The band of the bend of OH bonded to two Hf (mixed with the rock of CH3 bonded to Si; the lower in wavenumber of 2 such; one mode per cell) at the reacting site after the step N-H* + SiMe3(NMe2) → N-SiMe3* + HNMe2 on aminated monoclinic HfO2(001), with 3.8 bridging NH2 and 3.8 bridging OH per nm² (1.1 nm² cell) was studied in r2SCAN+rVV10 (remark: such values missed their lab check in r2SCAN+rVV10; the product may have lower forms), where its band position (harmonic approximation) equals 853 cm-1.
Within r²SCAN, Sc-doped tetragonal (P42/nmc) HfO₂ with Sc on 6.25% of cation sites and compensating vacancies on 1.56% of O sites (clamped to the polar phase's (001) plane at 0% biaxial strain, in its own lowest orientation, one quasi-random Hf30Sc2O63 cell) (remark: the same calculation in r2SCAN+rVV10 missed its lab check; the tetragonal cell is distorted, and is tetragonal only on average) is found to have a total energy relative to the ferroelectric orthorhombic (Pca2_1) film of 55.8 meV per formula unit.
a single In adatom on the Rh(110) surface was studied in PBEsol, where its closest Rh separation at the energetically most favourable adsorption site equals 2.72 angstrom, its Δz from the clean surface's topmost atom, at the most stable binding site equals 1.48 angstrom, its Bader charge at the preferred adsorption site equals 0.43 e and its abs(ms) of the adatom from Hirshfeld partitioning, lowest-energy adsorption site equals 0.00 Bohr magnetons.
The V_{C}–Sc_{Si} pair in 4H-SiC (P6₃mc) (4H polytype, charge -2, spin 1/2, on the hexagonal site of C and the quasi-cubic site of Si, about Cs symmetry, nucleus: C with 4 Si at 1.88 to 1.95 Å, 3.4 Å from the atom with the most spin, mean of 2 alike) was studied in HSE06, where its smallest-magnitude principal value of the ¹³C hyperfine tensor equals 52.0 MHz, its principal ¹³C hyperfine coupling constant of intermediate magnitude equals 52.3 MHz, its largest-magnitude principal component of the carbon-13 HFC tensor equals 69.9 MHz and its core contribution to A_iso(¹³C) equals -5.31 MHz.